Computed values

compound, case, functional, remark, result
near-interface Ge dangling bond with three O back-bonds at GeO₂/Ge(111), "in the amorphous GeO₂, 5.9 Å away from interface 2", hybrid DFT (HSE06), one site in one model; this method missed its lab check, "isotropic HFCC (73Ge) of the atom with the largest spin population, charge state 0 -643.5 MHz"
a Ge vacancy near the interface of HfO2 on Ge(001), "4.7 Å into the Ge from interface 1, the upper (001) face of Ge against HfO2, at a site bonded to 4 Ge", hybrid DFT (HSE06), one site in one model; this method missed its lab check, "isotropic HFCC (73Ge) of the atom with the largest spin population, charge state -1 -202.4 MHz"